Task: estimate the r2SCAN meta-GGA result for an In atom (bonded to 6 O; 3.26 Å from the defect) at interstitial H (charge -1; as a hydroxyl; nearest metals Zn at 2.5 Å, In at 2.6 Å, In at 2.9 Å, In at 2.9 Å and In at 3.0 Å) in amorphous In-Zn oxide (In:Zn = 5:1) (remark: such values missed their lab check, which had only other elements; a learned potential made the glass; it may ionize in a larger cell; metals trap two of the electrons, and in HSE06 such forms are almost never as stable as charge +1).
Answer: quadrupole coupling C_Q of ¹¹⁵In -291 MHz and field-gradient asymmetry η 0.49

Q: What does r2SCAN meta-GGA give for an In atom (bonded to 5 O; 3.50 Å from the defect) at interstitial H (charge -1; as a hydroxyl; nearest metals Ga at 2.5 Å, In at 2.7 Å, In at 2.8 Å, In at 3.0 Å and In at 3.1 Å) in amorphous In-Ga oxide (In:Ga = 2:1) (remark: such values missed their lab check, which had only other elements; a learned potential made the glass; it may ionize in a larger cell; metals trap two of the electrons, and in HSE06 such forms are almost never as stable as charge +1; includes a lasting rearrangement of the glass)?
A: The quadrupole coupling C_Q of ¹¹⁵In is -246 MHz and the field-gradient asymmetry η is 0.15.

Task: estimate the LAK on r2SCAN geometries result for an In atom (bonded to 6 O; 3.89 Å from the defect) at interstitial H (charge +1; as a hydroxyl; nearest metals Zn at 2.5 Å, Zn at 2.5 Å, Zn at 2.6 Å, In at 2.7 Å and In at 3.2 Å) in amorphous oxide with a metal composition of In:Ga:Zn = 2:1:3 (remark: such values missed their lab check, which had only other elements; a learned potential made the glass; includes a lasting rearrangement of the glass).
Answer: quadrupole coupling C_Q of ¹¹⁵In 169 MHz

Task: estimate the LAK on r2SCAN geometries result for an In atom (bonded to 6 O; 3.96 Å from the defect) at an O vacancy (charge +2; the missing O was bonded to 3 In; nearest metals In at 2.1 Å, In at 2.5 Å, In at 2.8 Å, Zn at 3.0 Å and Zn at 3.3 Å) in In-Zn-O in the amorphous phase (In:Zn at. ratio 2:1) (remark: such values missed their lab check, which had only other elements; a learned potential made the glass; includes a lasting rearrangement of the glass).
Answer: quadrupole coupling C_Q of ¹¹⁵In 303 MHz

Task: estimate the HSE06 on r2SCAN geometries result for an In atom (with a share of the trapped electrons; neighbours O at 2.18, 2.19 and 2.29 Å; H at 1.86 Å; nearest metal Ga at 2.76 Å; 1.4 Å from the defect) at an O vacancy with one H 2.5 Å away (charge -1; as H on metal; the missing O was bonded to 2 In and 1 Ga; the metals nearest to the vacant site are In at 1.4 Å, Ga at 1.6 Å, In at 2.2 Å, In at 3.2 Å and In at 3.5 Å) in amorphous oxide with a metal composition of In:Ga:Zn = 10:1:1 (remark: such values missed their lab check, which had only other elements; a learned potential made the glass; metals trap two of the electrons, and in HSE06 such forms are almost never as stable as charge +1).
Answer: quadrupole coupling C_Q of ¹¹⁵In 204 MHz and field-gradient asymmetry η 0.28

Task: estimate the HSE06 on r2SCAN geometries result for an In atom (bonded to 5 O; 3.33 Å from the defect) at interstitial H (charge -1; as H on metal; nearest metals Zn at 1.6 Å, Ga at 1.8 Å, In at 3.1 Å, In at 3.3 Å and In at 3.3 Å) in amorphous In-Ga-Zn oxide (In:Ga:Zn = 3:1:1) (remark: such values missed their lab check, which had only other elements; a learned potential made the glass; usually not the lowest form at this charge).
Answer: quadrupole coupling C_Q of ¹¹⁵In 289 MHz

Task: estimate the LAK on r2SCAN geometries result for an In atom (with a share of the trapped electrons; neighbours O at 2.14, 2.18, 2.19 and 2.24 Å; nearest metal In at 3.04 Å; 4.88 Å from the defect) at interstitial H (charge -1; as a hydroxyl; nearest metals In at 2.3 Å, In at 2.7 Å, In at 2.7 Å, In at 2.8 Å and In at 3.1 Å) in In₂O₃ with an amorphous structure (remark: such values missed their lab check, which had only other elements; a learned potential made the glass; it may ionize in a larger cell; metals trap two of the electrons, and in HSE06 such forms are almost never as stable as charge +1; includes a lasting rearrangement of the glass).
Answer: quadrupole coupling C_Q of ¹¹⁵In 157 MHz and field-gradient asymmetry η 0.43

Task: estimate the HSE06 on r2SCAN geometries result for an In atom (bonded to 5 O and 1 H; to 6 O without the defect; 2.01 Å from the defect) at interstitial H (charge -1; as H on metal; nearest metals Ga at 1.7 Å, In at 2.0 Å, Ga at 2.6 Å, In at 3.6 Å and Ga at 3.7 Å) in In-Ga-O in the amorphous phase (In:Ga at. ratio 3:1) (remark: such values missed their lab check, which had only other elements; a learned potential made the glass; usually not the lowest form at this charge).
Answer: quadrupole coupling C_Q of ¹¹⁵In -246 MHz

Q: What does r2SCAN meta-GGA give for an In atom (with a share of the trapped electrons; neighbours O at 2.09, 2.13 and 2.19 Å; nearest metal Zn at 2.59 Å; 1.83 Å from the defect) at an O vacancy (charge 0; the missing O was bonded to 2 In, 1 Ga and 1 Zn; nearest metals In at 1.8 Å, Zn at 1.9 Å, In at 2.3 Å, Zn at 3.2 Å and Ga at 3.2 Å) in amorphous oxide with a metal composition of In:Ga:Zn = 1:3:2 (remark: such values missed their lab check, which had only other elements; a learned potential made the glass; includes a lasting rearrangement of the glass; the sign means little, as η is near 1)?
A: The quadrupole coupling C_Q of ¹¹⁵In is 326 MHz and the field-gradient asymmetry η is 0.89.

Task: estimate the LAK on r2SCAN geometries result for an In atom (bonded to 6 O; 3.99 Å from the defect) at an O vacancy (charge 0; the missing O was bonded to 2 In and 2 Ga; nearest metals Ga at 1.3 Å, In at 1.9 Å, In at 2.2 Å, Ga at 2.6 Å and Ga at 3.6 Å) in amorphous In-Ga oxide (In:Ga = 1:1) (remark: such values missed their lab check, which had only other elements; a learned potential made the glass; the sign means little, as η is near 1).
Answer: quadrupole coupling C_Q of ¹¹⁵In 246 MHz

Q: What does LAK on r2SCAN geometries give for an In atom (bonded to 6 O; 3.90 Å from the defect) at an O vacancy holding one H (charge -1; as H on metal; the missing O was bonded to 1 In, 1 Ga and 2 Zn; nearest metals Ga at 1.7 Å, Zn at 1.9 Å, In at 2.1 Å, Zn at 2.2 Å and Zn at 3.4 Å) in amorphous InGaZnO4 (cooled at 270 K/ps) (remark: such values missed their lab check, which had only other elements; a learned potential made the glass; metals trap two of the electrons, and in HSE06 such forms are almost never as stable as charge +1)?
A: The quadrupole coupling C_Q of ¹¹⁵In is -148 MHz.

Task: estimate the r2SCAN meta-GGA result for an In atom (bonded to 5 O; 3.65 Å from the defect) at an O vacancy (charge +2; the missing O was bonded to 2 In and 2 Ga; nearest metals Ga at 2.1 Å, In at 2.3 Å, Ga at 2.4 Å, In at 2.7 Å and Ga at 3.3 Å) in amorphous In-Ga-Zn oxide (In:Ga:Zn = 2:3:1) (remark: such values missed their lab check, which had only other elements; a learned potential made the glass).
Answer: quadrupole coupling C_Q of ¹¹⁵In 264 MHz and field-gradient asymmetry η 0.49